Computed values

r2SCAN+rVV10 predicts that monoclinic FeK8S16Sb7 [C2, #5] has a net moment of 0.00 μB per atom.
the study of doping limits (r2SCAN, against HSE06's band edges) gives tetragonal AlAs8Ga2In5 [P-4, #81] a p-type doping limit above the valence-band top of -0.44 eV and a n-type doping limit below the conduction-band bottom of -0.90 eV.
r2SCAN+rVV10 predicts that MgInSbTe [Pca21] has an energy of formation of -0.56 eV per atom.
r2SCAN+rVV10 predicts that cubic ordered LaAs0.25P0.75 [Pm-3m, #221] has a volume of 28.1 Å³ per atom.
r²SCAN predicts that the (01-1) surface of SrCeGd11Cu3O24 [P1] has a surface energy of 0.84 J/m².
r²SCAN predicts that the (001) tetragonal HfNb2O6 surface [P4_2/mnm, #136] has a surface energy of 1.12 J/m².
r²SCAN gives hexagonal ScGe (scandium monogermanide) [P6_3/mmc, #194] an energy of formation of -0.82 eV per atom.
a search for surface states (r2SCAN) predicts that cubic PoO2 (polonium dioxide) [Fm-3m, #225] (remark: the crystal distorts in a learned potential) has a calculated reach of empty surface states into the gap of 0.18 eV, a calculated reach of filled surface states into the gap of 0.00 eV and a calculated part of the gap that surface states fill of 0.18 eV.